Calculated properties

At the PET-OMat-S (machine-learned potential) level, Tl2LiMnH6 in P-3m1 (remark: doubtful: it relaxed to a cell whose proportions differ from the given one's by over 8%) shows a ΔEf of 0.05 eV atom⁻¹.

According to r²SCAN, trigonal ScAl₃B₂N₆ in P3m1 (under 10 GPa) has a V/N of 9.2 Å³ per atom.